## Tl₃BSe₃ in P2₁/m, beryllium-for-boron substitution (Be_B), in the growth regime where the defect forms most readily
r²SCAN+rVV10 with HSE06 band edges results
formation energy E_f of the defect with charge +1 for a Fermi level at the top of the valence band: 1.30 eV
formation energy E_f of the defect with charge 0 for a Fermi level at the top of the valence band: 0.86 eV
formation energy E_f of the defect with charge -1 for a Fermi level at the top of the valence band: 0.87 eV

## BaAuSF in Cmme, strontium-for-gold substitution (Sr_Au), in the growth regime where the defect forms most readily
r²SCAN with HSE06 band edges results
remark: further charges may be stable
formation energy E_f of the defect with charge +1 for a Fermi level at the top of the valence band: 1.27 eV
formation energy E_f of the defect with charge -1 for a Fermi level at the top of the valence band: 5.98 eV